Simulation summary

LaVO4 [I41/a], initial symmetry C2/c by DFT (LDA) → E − E(I41/amd) 7.98 meV per atom
YVO4 [Cmcm] by TM → E − E(I41/amd) 114.3 meV per atom